Simulation summary

Calculations on NH3* + Cl* → NH2* + HCl* over Mo(321) at an Cl precoverage of 7.2 per nm² (surface cell area 1.11 nm²) with r2SCAN+rVV10//rev-vdW-DF2 (remark: the same calculation in rev-vdW-DF2 missed its lab check on clean surfaces' barriers; the barrier may be too high, as the path starts above the reactants' lowest state; the layer rearranges into a higher form than its reference, and a lower one may exist) yield an energy barrier measured from the isolated adsorbed reactants of 2.06 eV and an activation energy of the reverse reaction from the separately adsorbed products of 0.60 eV.
With optB88-vdW//rev-vdW-DF2, we obtain for the reaction Co(tmeda)Cl* + Al(CH3)3Cl* → Co(tmeda)(CH3)Cl* + Al(CH3)2Cl* on Co(0001) (tmeda: tetramethylethylenediamine) (remark: the same calculation in rev-vdW-DF2 missed its lab check; a pose with a barely broken bond is lower; a bond is so stretched that an adsorbate may be little more than its pieces; the barrier may be far too high, as the path may not begin at the reactant's lowest pose; the path's real top is probably higher; only an estimate, as no saddle converged; a reactant or product has no intact minimum) an energy barrier measured from the isolated adsorbed reactants of 1.09 eV.
With rev-vdW-DF2, we obtain for the reaction IrCp(CO)2* + O* → IrCp(CO)* + CO2* on Ir(111) precovered with 5.0 O per nm² (surface cell area 1.61 nm²) (remark: this method missed its lab check on clean surfaces' barriers; an adsorbate's ring lies on the surface, and has nearly left its metal) an energy barrier measured from the isolated adsorbed reactants of 1.65 eV.
With RPBE//rev-vdW-DF2, we obtain for Si2H6* + Cl* → SiH3SiH2* + HCl* on Si-terminated NbSi2(10-12) with a Cl precoverage of 9.1 per nm² (surface cell area 1.53 nm²) (remark: the surface itself rearranges; the layer rearranges into a lower form than its reference; an adsorbed state may be short-lived; it may split as it lands; the layer rearranges into a higher form than its reference, and a lower one may exist; the layer has a lower arrangement that the search missed; the barrier may be too high, as the path starts above the reactants' lowest state; the search may have missed a lower arrangement of the layer; may include a further rebuilding of the surface) an energy barrier measured from the isolated adsorbed reactants of 2.93 eV.